We ran r2SCAN on a Ga atom (bonded to 4 O; 3.72 Å from the defect) at interstitial H (charge -1; as a hydroxyl; nearest metals Ga at 2.4 Å, Zn at 2.5 Å, Zn at 2.5 Å, Zn at 2.9 Å and Ga at 3.1 Å) in reduced-density amorphous InGaZnO4 (ρ = 5.53 g cm⁻³) (remark: such values missed their lab check; a learned potential made the glass; it may ionize in a larger cell; metals trap two of the electrons, and in HSE06 such forms are almost never as stable as charge +1; includes a lasting rearrangement of the glass) and found that its quadrupole coupling C_Q of ⁷¹Ga is 15.6 MHz and its field-gradient asymmetry η is 0.52.

When the dissociation of adsorbed acac into adsorbed CH3C(O)CHC(CH2)O and H on Mo(111) (acac: acetylacetonate) is calculated with harmonic transition-state theory on RPBE//rev-vdW-DF2, the log10 of the forward rate constant in s⁻¹ (200 °C) is 8.1, the log10 of the forward rate constant in s⁻¹ (300 °C) is 8.9, the log10 of the forward rate constant in s⁻¹ (400 °C) is 9.4 and the log10 of the backward rate constant in s⁻¹ (300 °C, per site at unit coverages) is 5.5.

When a Ga atom (neighbours O at 1.90, 1.90, 1.90 and 1.99 Å; nearest metal Zn at 2.85 Å; 1.7 Å from the defect) with the most spin in its sphere at an O vacancy (charge +1; the missing O was bonded to 2 Ga and 1 Zn; nearest metals Zn at 1.6 Å, Ga at 1.7 Å, Ga at 3.1 Å, Ga at 3.3 Å and Ga at 3.3 Å) in a-GaZnO (Ga:Zn = 2:1) is calculated with LAK on r²SCAN geometries (remark: a learned potential made the glass; this form is never the stable one in HSE06), the net s spin on the atom (in its PAW sphere) is 0.067 electrons, the net p spin on the atom (in its PAW sphere) is 0.069 electrons and the net d spin on the atom (in its PAW sphere) is 0.015 electrons.

We ran LDA on a rutile-type TiO2–HfO2 superlattice with (100) interfaces (1/3 cation-layer stacking, stress-free, P2 symmetry, ideal rutile axes) (remark: the same calculation in PBEsol on the r2SCAN+rVV10 structure missed its lab check) and found that its optical permittivity along a is 5.05, its optical permittivity along b is 5.08 and its optical permittivity along c is 5.49.

When an inhibitor layer of butyltrihydroxysilane (bound by Si(nBu)(OH)3 → SiC4H11O3* + ½ H2) on W(110) (clean surface) (supercell area of 1.48 nm²) is calculated with RPBE//r²SCAN+rVV10 (remark: r2SCAN+rVV10 missed its lab check on layers' densities and losses; its electronic state is in doubt), the saturation coverage (until sites run out or further molecules gain over 1.6 eV less than the first) is 4.7 molecules per nm².

When a surface O atom (bonded to Si, and to Hf of the adsorbate; 0.4 Å below the adsorbate-free surface's top heavy atom) beside the adsorbed product of the step O-H* + Hf(OiPr)4 → O-Hf(OiPr)3* + iPrOH on α-cristobalite SiO2(101) surface with 4.9 single silanol groups per nm² (at a coverage of 0.61/nm²) is calculated with r²SCAN on r²SCAN+rVV10 geometries (remark: the product may have lower forms), the Bader charge of O (ground state) is -1.46 e and the Bader charge of O (with the core hole, counting its charge) is -0.83 e.

When (ethylcyclopentadienyl)(pyrrolyl)ruthenium adsorbed on a full inhibitor layer of (dimethylamino)trimethylsilane (bound by SiMe3(NMe2) → SiC5H14N* + ½ H2; 1.9 per nm²) on bare Ru(0001) (1.57 nm² cell) is calculated with transition-state theory on rev-vdW-DF2//r²SCAN+rVV10 (remark: not checked against measurements; with estimated vibrations), the log10 of the rate constant of molecular desorption in s⁻¹ (150 °C) is 12.2.

When the gas-phase dissociative electron attachment e⁻ + IrCp2 → IrCp⁻ + Cp is calculated with r²SCAN-D4//ωB97X-D3(BJ) (remark: not checked against measurements), the thermochemical threshold energy at 0 K is 3.22 eV.

When a Hf atom (in Cl2Hf; bonded to 2 Cl, and to 4 O of the surface) of the adsorbed product of the step HfCl3* → HfCl2* + Cl* (earlier: HfCl4 dissociates at its bond to Cl) on bare w-ZnO(10-10) (at a coverage of 0.75/nm²) is calculated with r²SCAN ΔSCF on r²SCAN+rVV10 geometries (remark: not checked against measurements; the product may have lower forms; less sure for a transition metal in a compound), the core-level Hf 4f7/2 binding-energy shift (relative to Hf bonded to 4 Cl in gaseous HfCl4) is -2.37 eV, the initial-state part of the Hf 4f7/2 shift (relative to Hf bonded to 4 Cl in gaseous HfCl4) is -1.11 eV and the final-state (screening) part of the Hf 4f7/2 shift (relative to Hf bonded to 4 Cl in gaseous HfCl4) is -1.26 eV.

When the reaction O-H* + HfCl4 → O-HfCl3* + HCl on hydroxylated monoclinic HfO2(-111) surface with 2.3 terminal and 2.3 bridging OH groups per nm² (supercell area of 1.31 nm²) is calculated with r²SCAN+rVV10 (remark: not checked against measurements), the reaction energy (from the separated reactants to the adsorbed products) is -2.49 eV, the reaction energy (from the separated reactants to the separated products) is -1.77 eV and the desorption energy of the gaseous product is 0.72 eV.

We ran LDA on r²SCAN geometries on slip by 1/3[-1100] on (0001) in SiC [P63mc] (4H polytype, in the glide set, with 10×10²⁰ free holes per cm³) (remark: not checked against measurements) and found that its unstable stacking fault energy (relaxed only along the normal) is 2605 mJ/m² and its fault energy after the whole slip (relaxed only along the normal) is 15.9 mJ/m².

When the reaction Ge2H6(g) → Ge2H5* + H* (dissociative adsorption) at the two atoms of one dimer (bare Ge and bare Ge) on H-terminated Ge(001)-(2×1) except at the reaction site (surface supercell of 2.56 nm²) is calculated with r²SCAN+rVV10, the length of the new Ge-Ge bond in the product is 2.43 Å and the length of the new H-Ge bond in the product is 1.54 Å.